First-principles data

[r2SCAN molecular dynamics] initially bare MgO(100), then modified (O replaced by 2 Cl: 0.7 per nm²), recoil ejection of MgCl from the surface, kick along the outward normal to the group MgCl as a whole with ligands that it shared with its neighbours, which has 4 Mg-O and 3 Cl-Mg bonds to the surface and whose Mg lies 2.45 Å below the highest atom, 1.41 nm² cell at 0 K, one trajectory after a recoil of 15.18 eV: increase in potential energy at t = 68.51 fs = 9.11 eV, increase in potential energy at t = 85.85 fs = 10.42 eV, increase in potential energy at t = 106.07 fs = 11.48 eV, increase in potential energy at t = 135.38 fs = 11.44 eV
[r2SCAN on r2SCAN+rVV10 geometries] bare monoclinic HfO2(-111), surface Hf atom (bonded to 6 O, and to Co of the adsorbate; 1.1 Å below the adsorbate-free surface's top heavy atom) beside intact adsorbed CoCp(CO)2, coverage 0.76 per nm² (remark: less sure, as electrons probably drifted into a level that the hole pulls down): Bader charge on Hf in the core-hole state, including the charge of the hole = 2.67 e
[optB88-vdW//rev-vdW-DF2] adsorbed O atom on the Si-terminated (110) surface of Mo3Si carrying 17.7 preadsorbed Si per nm², surface cell area 1.35 nm² (remark: the same calculation in rev-vdW-DF2 missed its lab check on clean surfaces; the search may have missed a lower arrangement of the layer): formation energy relative to H2O(g) and H2(g) = -1.62 eV, adsorption energy difference from the bare surface (positive if weaker) = -0.86 eV
[r2SCAN meta-GGA] amorphous oxide with a metal composition of In:Ga:Zn = 2:1:3, Zn atom (bonded to 4 O; 3.56 Å from the defect) at an O vacancy holding one H (charge +1; as H on metal; the missing O was bonded to 2 In and 1 Ga; nearest metals In at 2.1 Å, In at 2.3 Å, Ga at 2.7 Å, Zn at 3.0 Å and Ga at 3.2 Å) (remark: such values missed their lab check; a learned potential made the glass; includes a lasting rearrangement of the glass): QCC C_Q for Zn-67 = 22.1 MHz, quadrupolar asymmetry parameter η_Q = 0.46